Computed values

When the (010) surface of Tl4Ta2S11 in P-1 (ending in S over Tl (out of TlS), S, S, S (out of TlS), Ta and S, from the bulk band edges) is calculated with DFT-HSE06, the IP is 5.3 eV.

When Mo vacancy in BaMo3O10 in P21/c (site 4e at 0.28 0.14 0.6, in the growth that favours it most) is calculated with r2SCAN with HSE06 band edges, the E_form at the VBM (q = +2) is 3.33 eV, the E_form at the VBM (q = +1) is 4.67 eV, the E_form at the VBM (q = -1) is 8.20 eV, the E_form at the VBM (q = -2) is 9.93 eV, the E_form at the VBM (q = -3) is 13.42 eV and the E_form at the VBM (q = -4) is 17.03 eV.

We ran DFT-r2SCAN on a (11-20)-oriented surface of alpha-Al8Cr5 (top layer Al, then Cr2Al3) and found that its perpendicular relaxation of the outermost aluminum atoms away from the slab's central plane is -0.07 Å.

When a (111)-oriented surface of CsCl-type BaSe (top layer a half-occupied layer of Se, then Ba) is calculated with r2SCAN+rVV10, the perpendicular relaxation of the outermost selenium atoms away from the slab's central plane is -0.03 Å.

We ran DFT-r2SCAN on a (001)-oriented surface of tetragonal O7Ru2Sr3 in I4/mmm, tetragonal (top layer O, then Sr) and found that its local magnetic moment of the topmost Ru atoms is 1.16 μ_B.

When a (010)-oriented surface of beta-O7P2Sn2 (top layer Sn, then O, from the bulk band edges) is calculated with DFT-r2SCAN, the electron affinity χ is 2.0 eV.

We ran DFT-HSE06 on the (10-10) surface of Ge3TeSe2 in P3m1 (ending in half a plane of GeSe over GeTe, from the bulk band edges) and found that its IP is 4.8 eV.

When the (0001) surface of InGeTe3 in P-31m (ending in 3 Te over Ge, from the bulk band edges) is calculated with DFT-HSE06, the IP is 5.6 eV.

When the (0001) surface of Ba4RhAuZn2 in P-6m2 (ending in Ba over RhZn and, on the other side, ending in Ba over AuZn) is calculated with r2SCAN+rVV10, the mean surface excess energy per unit area is 0.27 J/m², the cleavage energy is 34.1 meV Å⁻² and the directionally averaged mean tensile surface stress f is -0.2 N/m.

When orthorhombic Ba3Pt in Cmcm, orthorhombic is calculated with r2SCAN+rVV10, the repeat distance per layer in the bulk is 7.39 Å and the closest atomic contact between neighboring layers is 4.61 Å.

We ran r2SCAN with HSE06 band edges on Se vacancy in OsSbSe in P21/c (in the growth that favours it most) (remark: further charges may be stable) and found that its defect formation energy E^f for a mid-gap Fermi level is 3.67 eV.

When Ba on the La site (Ba_{La}) in tetragonal BaLa2O5Pt in P4/mbm, tetragonal is calculated with r2SCAN with HSE06 band edges (remark: further charges may be stable), the emission FWHM at room temperature for electron capture in charge state 0 is 0.54 eV.

When interstitial O in Ge3SiO8 in P3221 is calculated with r2SCAN with HSE06 band edges, the zero-phonon transition energy for hole capture by the q = -1 defect is 3.36 eV, the reorganisation energy λ for hole capture by a centre of charge -1 is 2.10 eV, the luminescence peak if a centre of charge -1 captures a hole radiatively is 1.26 eV and the spectral width of the emission at room temperature (h⁺ capture, initial q = -1) is 0.82 eV.

When a F substitutional on O (F_{O}) in orthorhombic MgMoO6Te in P21212, orthorhombic (site 4c at 0.22 0.67 0.11) is calculated with r2SCAN+rVV10 with HSE06 band edges, the zero-phonon transition energy for hole capture by the q = 0 defect is 3.27 eV, the reorganisation energy λ for hole capture by a centre of charge 0 is 1.12 eV, the mean energy of the phonons coupled to hole capture by a centre of charge 0 is 49 meV, the lower bound to the Huang-Rhys S factor for hole capture at a centre in charge state 0 is 22.7, the crossing-point barrier for nonradiative multiphonon hole capture by the center in charge state 0 is 1.03 eV and the luminescence peak if a centre of charge 0 captures a hole radiatively is 2.15 eV.

We ran DFT-HSE06 on the (011) surface of AgGaSeS in I212121 (ending in S over Ga, from the bulk band edges) and found that its IP is 6.4 eV.

We ran r2SCAN+rVV10 on the (001) surface of BaBi2 in P21/m (ending in Ba over Bi) and found that its electron work function is 2.3 eV.

We ran r2SCAN with HSE06 band edges on N on O's site in MgZnO2 in P3m1 (site 1a at 0 0 0.61) and found that its ε(+/0) − E_v is 0.92 eV, its E_c − ε(+/0) is 2.62 eV, its ε(0/-) − E_v is 2.12 eV and its E_c − ε(0/-) is 1.41 eV.

When a (100)-oriented surface of tetragonal ordered CaIn4.5Ga0.5 in P4/mmm, tetragonal (top layer 6 In, then Ca2In3Ga and, on the other side, top layer Ca2In3Ga, then 6 In) is calculated with DFT-r2SCAN, the mean surface excess energy per unit area is 0.51 J/m² and the directionally averaged mean tensile surface stress f is 0.8 N/m.

We ran DFT-r2SCAN on a (0001)-oriented surface of xifengite (Fe5Si3) (top layer a half-occupied layer of Fe, then Fe3Si3) and found that its local magnetic moment of the topmost Fe atoms is 2.52 μ_B.

We ran DFT-r2SCAN on a (010)-oriented surface of orthorhombic InN4PZn2 in Pmn21, orthorhombic (top layer Zn2N2, then N) and found that its computed surface electronic gap is 1.56 eV.

We ran PBE0 on the S-vacancy pair (S_{O}–V_{Ga}) in beta-Ga2O3 in C2/m, monoclinic (remark: S_O–v_Ga(+5) may not be converged; S_O–v_Ga(+3) can rearrange into a lower defect; S_O–v_Ga can rearrange into a lower defect) and found that its ε(5+/3+) − E_v is 1.80 eV.

When a randomly substituted solid solution of Al2.5Ni1.5C3 in R-3m, rhombohedral is calculated with DFT-r2SCAN, the mixing energy is 170.3 meV per atom, the solid-solution interaction parameter W is 1.272 eV per shared site, the density is 4.15 g/cm^3 and the relative excess volume V^E/V_Vegard is 1.5 %.

We ran r2SCAN+rVV10 on the (100) surface of C2H10CdCl4N2 in P21/c (ending in half a plane of Cd over Cl, from the bulk band edges) and found that its IP is 7.6 eV.

We ran DFT-r2SCAN on the (110) surface of Zn3BeSe4 in I-42m (ending in ZnBeSe2 over Se, from the bulk band edges) and found that its IP is 6.0 eV.

When interstitial H in CaSe2O5 in Pbca (in the growth that favours it most) is calculated with r2SCAN with HSE06 band edges, the defect formation energy E^f for a mid-gap Fermi level is 1.36 eV.

We ran DFT-r2SCAN on a neutral missing Sr atom (V_{Sr}) in orthorhombic Au2In2Sr in Pnma, orthorhombic (Sr-rich) and found that its ΔE_f is 3.2 eV.

We ran DFT-HSE06 on a missing Ag atom (V_{Ag}) in monoclinic Ag2GeHgS4 in Pc, monoclinic (site 2a at 0.23 0.32 0.75) and found that its ε(+/-) − E_v is 0.16 eV and its E_c − ε(+/-) is 1.38 eV.

When a neutral Mo vacancy in beta-MgMoO4 in C2/m (site 4h at 0 0.25 0.5, Mo-rich) is calculated with DFT-r2SCAN, the ΔE_f is 11.8 eV.

When a (001)-oriented surface of triclinic C34H18O20Sr5 in P-1, triclinic (top layer 2 H, then a half-occupied layer of H, 2 C and 2 C, from the bulk band edges) is calculated with r2SCAN+rVV10, the electron affinity χ is 2.0 eV.

We ran DFT-r2SCAN on a (100)-oriented surface of orthorhombic Hf3N2O3 in Cmcm, orthorhombic (top layer Hf3N2O3, then Hf3N2O3, from the bulk band edges) and found that its IP is 5.5 eV.

We ran r2SCAN with HSE06 band edges on V vacancy in AlVO4 in P-1 (site 2i at 0.0 0.5 0.76) (remark: further charges may be stable) and found that its zero-phonon transition energy for hole capture by the q = 0 defect is 2.42 eV and its reorganisation energy λ for hole capture by a centre of charge 0 is 2.05 eV.

We ran DFT-r2SCAN on a randomly substituted solid solution of La(Ru0.25Pt0.75)2 in Fd-3m, cubic and found that its average Ru–Ru nearest-neighbor distance is 2.67 Å, its average Ru–Pt nearest-neighbor distance is 2.74 Å and its average Pt–Pt nearest-neighbor distance is 2.77 Å.